Simulation summary

Task: estimate the PBEsol result for TaP (Cmcm) ((001)-plane biaxial strain: -1%).
Answer: power reflection coefficient at 589 nm 53.73 %, real refractive index (589 nm) 3.578, extinction coefficient k at 589 nm 3.158, real refractive index (193 nm) 2.355 and extinction coefficient k at 193 nm 2.583

Q: What does WC give for WMn2Ge (P4/mmm) ((001)-plane biaxial strain: +0.75%)?
A: The power reflection coefficient at 589 nm is 62.22 %, the real refractive index (589 nm) is 3.813, the extinction coefficient k at 589 nm is 4.148, the real refractive index (193 nm) is 1.543 and the extinction coefficient k at 193 nm is 2.822.

Q: What does r2SCAN give for Co2In3MnS8 (R-3m)?
A: The power reflection coefficient at 589 nm is 20.83 %, the real refractive index (589 nm) is 2.573, the extinction coefficient k at 589 nm is 0.483, the real refractive index (193 nm) is 2.199 and the extinction coefficient k at 193 nm is 1.724.

Task: estimate the PBEsol result for In3Ga3NSb5 (Pmm2).
Answer: power reflection coefficient at 589 nm 72.60 %, real refractive index (589 nm) 2.450, extinction coefficient k at 589 nm 4.885 and extinction coefficient k at 193 nm 2.214

Q: What does TM give for Sc2Pt3Pd3 (Pmmm)?
A: The power reflection coefficient at 589 nm is 60.01 %, the real refractive index (589 nm) is 5.326, the extinction coefficient k at 589 nm is 3.641, the real refractive index (193 nm) is 1.133 and the extinction coefficient k at 193 nm is 1.982.

Q: What does PBEsol give for Ag2HgSnS3Se (P1)?
A: The power reflection coefficient at 589 nm is 27.71 %, the real refractive index (589 nm) is 2.834, the extinction coefficient k at 589 nm is 0.991, the real refractive index (193 nm) is 1.922 and the extinction coefficient k at 193 nm is 1.784.

Task: estimate the r²SCAN+rVV10 result for FeAs (I41md).
Answer: power reflection coefficient at 589 nm 52.11 %, real refractive index (589 nm) 3.031, extinction coefficient k at 589 nm 3.011, real refractive index (193 nm) 1.315 and extinction coefficient k at 193 nm 2.530

Q: What does PBEsol give for Ba2YZrO6 (C2/m) (+2.25% biaxial strain in the (010) plane, other dimensions held)?
A: The power reflection coefficient at 589 nm is 8.032 %, the real refractive index (589 nm) is 1.789, the extinction coefficient k at 589 nm is 0.047, the real refractive index (193 nm) is 2.501 and the extinction coefficient k at 193 nm is 1.238.

Q: What does PBEsol give for AuAgPdSn (Ama2) (same cell size and shape as AuCuPdSn)?
A: The power reflection coefficient at 589 nm is 55.12 %, the real refractive index (589 nm) is 2.191, the extinction coefficient k at 589 nm is 3.057, the real refractive index (193 nm) is 1.573 and the extinction coefficient k at 193 nm is 1.780.

Task: estimate the mTASK result for As (Pm-3m) (remark: doubtful: the k-mesh, or the interpolation on it, may be too coarse).
Answer: power reflection coefficient at 589 nm 91.09 %, real refractive index (589 nm) 1.294, extinction coefficient k at 589 nm 7.271, real refractive index (193 nm) 0.148 and extinction coefficient k at 193 nm 1.786
As measured, As (grey amorphous) has a refractive index of 3.35 (at 800 nm).

Q: What does v2-sregTM give for TiTa4W5 (P4/mmm)?
A: The power reflection coefficient at 589 nm is 48.90 %, the real refractive index (589 nm) is 2.953, the extinction coefficient k at 589 nm is 2.737, the real refractive index (193 nm) is 1.131 and the extinction coefficient k at 193 nm is 3.230.

Task: estimate the mBEEF result for WMo4Si3 (I4/mcm).
Answer: power reflection coefficient at 589 nm 51.16 %, real refractive index (589 nm) 3.666, extinction coefficient k at 589 nm 2.873, real refractive index (193 nm) 2.262 and extinction coefficient k at 193 nm 2.169

Task: estimate the HSE06 result for Lu2Ge2O5 (P-3m1).
Answer: power reflection coefficient at 589 nm 23.66 %, real refractive index (589 nm) 2.787, extinction coefficient k at 589 nm 0.512, real refractive index (193 nm) 2.076 and extinction coefficient k at 193 nm 1.945

Q: What does MS2 give for graphite (C) (P63/mmc) (+1.5% uniaxial strain along [1-100], other dimensions held)?
A: The power reflection coefficient at 589 nm is 27.38 %, the real refractive index (589 nm) is 2.505, the extinction coefficient k at 589 nm is 1.230, the real refractive index (193 nm) is 0.808 and the extinction coefficient k at 193 nm is 0.557.
Experimentally, unstrained C (graphite, P63/mmc) has a refractive index of 2.5 (at 589 nm).

Q: What does PBEsol give for ZrTiPt2Pd4 (P4/mmm)?
A: The power reflection coefficient at 589 nm is 62.14 %, the real refractive index (589 nm) is 5.012, the extinction coefficient k at 589 nm is 4.100, the real refractive index (193 nm) is 1.015 and the extinction coefficient k at 193 nm is 1.927.

Q: What does r²SCAN+rVV10 give for HgSnSTe (I-4m2)?
A: The power reflection coefficient at 589 nm is 53.70 %, the real refractive index (589 nm) is 3.765, the extinction coefficient k at 589 nm is 3.134, the real refractive index (193 nm) is 1.267 and the extinction coefficient k at 193 nm is 1.594.